Simulation summary

Co(0001), with a full layer of H in fcc hollows, reaction aniline → NHPh* + H* (by N-H scission), 0.84 nm² cell | r2SCAN+rVV10 (remark: not checked against measurements) | ΔE, separated reactants → adsorbed products 1.26 eV
P21/c-phase HfO2 with 6.25% of the cation sites taken by Sc and 3.12% of the anion sites taken by F, stress-free, one quasi-random Hf30Sc2O62F2 cell | PBEsol (remark: not checked against measurements) | smallest pseudocubic lattice constant 5.102 Å | second-longest pseudocubic lattice parameter 5.168 Å | largest pseudocubic lattice parameter 5.275 Å
the asymmetric 33.6° grain boundary (-2 -13 5)/(-3 -3 2) (Σ33) in fcc Cu | PBEsol + Landauer transport (remark: the same calculation in r2SCAN missed its lab check) | specific resistance (resistance × area) 0.205 fΩ m² | mean electron reflectance with the (-2 -13 5) grain as the incident side 20.0 % | mean electron reflectance with the (-3 -3 2) grain as the incident side 17.7 % | conductance per area from the Landauer formula 0.9180 ×10¹⁵ S/m²
pristine ruthenium (0001) substrate, Cl atom (in AlCl2; bonded to Al) of reacted AlCl3 (split into AlCl2 (on Ru) and Cl (on Ru)), coverage 0.99 per nm² | PBEsol ΔSCF on r2SCAN+rVV10 geometries (remark: not checked against measurements; other products may be lower) | Cl 2p3/2 CLS vs. Al-bonded Cl in gas-phase AlCl3 (WF of the adsorbate-free surface added) -2.92 eV
aluminium nitride (space group P63mc), struck N lattice atom, wurtzite structure, bonded to 4 Al, 192-atom cell at 0 K, kicked about 3° off the line of one of its bonds, towards that neighbour, 3° from pointing at a bonded neighbour, 71° from the c axis, on a line that passes 0.1 Å from the Al atom 1.9 Å ahead, one trajectory after a recoil of 39.1 eV | r2SCAN molecular dynamics | potential energy increase ΔU with respect to the ideal lattice after 293.92 fs 18.60 eV
amorphous In-Ga-Zn oxide (In:Ga:Zn = 4:2:3), O atom (bonded to 1 In and 2 Ga; 2.47 Å from the defect) at interstitial H (charge -1; as H on metal; nearest metals In at 1.9 Å, Ga at 2.0 Å, Ga at 2.1 Å, Ga at 2.8 Å and Zn at 3.4 Å) | LAK on r2SCAN geometries (remark: such values missed their lab check; a learned potential made the glass; usually not the lowest form at this charge) | ¹⁷O C_Q 5.16 MHz
Si(100)-(2×1), with one OH and one H on each dimer, and every OH on the same side of the row, etch step (*Si)2(*SiH)Si(OH) + H2O(g) + H2O(g) → (*Si)(*SiH)Si(OH)2 + *SiH + H2O(g) (H2O breaking the Si-Si back bond, with a second H2O as the proton's relay), 1.18 nm² cell | rev-vdW-DF2//r2SCAN+rVV10 (remark: r2SCAN+rVV10 missed its lab check on barriers; a higher saddle may lie on the way) | Ea from the adsorbed state 1.70 eV | energy of the transition state relative to the isolated reactants 0.43 eV | reverse activation energy from the adsorbed products 1.26 eV
isolated Ni⁰–Hg⁰ atom pair, lowest electronic state found, classical scattering by the repulsive part of the potential, by centre-of-mass energy | scalar-relativistic r2SCAN (remark: not checked against measurements) | transport cross-section σtr at E = 100 eV 4.60 Å² | transport cross-section σtr at E = 300 eV 2.93 Å² | transport cross-section σtr at E = 1000 eV 1.65 Å² | transport cross-section σtr at E = 3000 eV 0.926 Å²
isolated Ru⁰–Hg⁰ atom pair, lowest electronic state found, head-on collision, by centre-of-mass energy | scalar-relativistic r2SCAN (remark: not checked against measurements) | apsis of the collision at 1 eV 2.208 Å | apsis of the collision at 3 eV 2.028 Å | apsis of the collision at 10 eV 1.783 Å | apsis of the collision at 30 eV 1.529 Å | apsis of the collision at 100 eV 1.235 Å | apsis of the collision at 300 eV 0.983 Å
amorphous Al2O3 with 7.2×10¹⁴ OH/cm², reaction Mo(cht)(CO)3 → Mo(cht)(CO)2* + CO (Mo(cht)(CO)3 = tricarbonyl(cycloheptatriene)molybdenum) at a full inhibitor layer of aniline (bound by aniline + OH* → C6H6N* + H2O; 4.5 per nm²), 1.11 nm² cell, gas at 10 Pa | transition-state theory on r2SCAN+rVV10 (remark: not checked against measurements; a structure isn't fully relaxed; from a constrained structure, not a true saddle; one patch of a glass that a learned potential made; other bonds change too; the slab has a lower form; with estimated vibrations) | log10 of the forward prefactor in s⁻¹ at 250 °C, with the adsorbed state as the initial state 11.8 | log10 of the rate constant from the adsorbed state in s⁻¹ at 250 °C -69.2
elemental rhodium (space group Fm-3m), (223) surface plane, unreconstructed, vicinal to (111) | RPBE on rescaled PBEsol geometries (remark: not checked against measurements) | electron work function 4.78 eV [measured: Rh (fcc, Fm-3m): work function = 4.75 eV (polycrystal)]
3C-SiC (space group F-43m), Fe on C's site, neutral, Fe relaxed off the site, like an interstitial beside a vacancy, 1e20 defects/cm³ | r2SCAN + T-matrix and Boltzmann transport (remark: this method missed its lab check) | defect contribution to the mean phonon scattering rate at 2 THz 0.93 ns⁻¹ | defect contribution to the mean phonon scattering rate at 3 THz 17 ns⁻¹ | defect contribution to the mean phonon scattering rate at 4 THz 190 ns⁻¹ | defect contribution to the mean phonon scattering rate at 6 THz 180 ns⁻¹ | defect contribution to the mean phonon scattering rate at 8 THz 160 ns⁻¹ | defect contribution to the mean phonon scattering rate at 12 THz 150 ns⁻¹